Computed values

Formula, Space group, Theory, Result, expt.
Rh4SiAs, #166, PBEsol, "D_calc 9.652 g/cc; mean nearest-neighbor separation 2.417 Å; cell parameter a 3.975 Å; unit-cell parameter c 19.41 Å; ⟨dNN⟩ (Si site, 8-fold coordination) 2.420 Å", -
TaN, P63mc, PBE, "D_calc 12.30 g/cc; mean nearest-neighbor separation 1.980 Å; cell parameter a 3.153 Å; unit-cell parameter c 6.111 Å; ⟨dNN⟩ (Ta site, 4-fold coordination) 2.081 Å", TaN (hexagonal): density 14.36 g/cm³ (X-ray density)